Calculated properties

1. Os3O6Br5Cl (Fmm2), uniaxial strain ∥ [100]: +2%, transverse dimensions constant: rev-vdW-DF2 density of states within about 0.4 eV of the Fermi level 0.706 states/eV per atom, energy relative to the unstrained cell 5.319 meV/atom, uniaxial stress, positive in tension 4.213 GPa
2. calcium tantalum oxide (Ca2TaO4) (I4/mmm): GGA-PBEsol volume 13.3 Å³/atom
3. cobalt gallium boride (Co3Ga2B2) (Cmmm): HISS calculated band gap 0.00 eV
4. Al4Ga2P3As3 (P3m1): MACE-MPA-0 (machine-learned potential) elastic constant C44 32.02 GPa, Poisson's ratio (Hill average) 0.306, Vickers hardness (empirical estimate) 5.626 GPa, longitudinal speed of sound in a polycrystal 6.149 km/s, transverse speed of sound in a polycrystal 3.249 km/s, elastic Debye temperature 385.0 K